Simulation summary

Task: estimate the r²SCAN+rVV10//rev-vdW-DF2 result for the bond scission of adsorbed CH3OH that gives CH2OH* and H* on ruthenium (10-11) (remark: the same calculation in rev-vdW-DF2 missed its lab check).
Answer: activation barrier from the adsorbed reactant 0.51 eV and energy of the transition state relative to the gas-phase reactant -0.46 eV

Task: estimate the RPBE//rev-vdW-DF2 result for the reaction HCHO* → HCO* + H* on Mo(321).
Answer: activation barrier from the adsorbed reactant 0.51 eV and energy of the transition state relative to the gas-phase reactant -1.25 eV